DFT results

| Crystal | Space group | Case | Functional | Remark | Hole capture cross-section σp at 300 K via direct multiphonon emission, defect charge q = +2 before capture [cm²] |
|---|---|---|---|---|---|
| monoclinic HfO2 | P21/c | N on O's site next to interstitial H, on the O site with 3 Hf neighbours at a mean 2.08 Å, net spin 1 μB at charge +3 and 0 μB at charge +2, in a metastable form at charge +2 | r2SCAN + one-dimensional multiphonon theory with HSE06 coupling | one charge is never the lowest (negative U); it has rearranged away from the named sites; the pair isn't bound at some charges; the host also self-traps holes; from an extrapolated curve; the repulsion is overstated; such values missed their lab check badly, and real capture can be far faster | 4e-21 |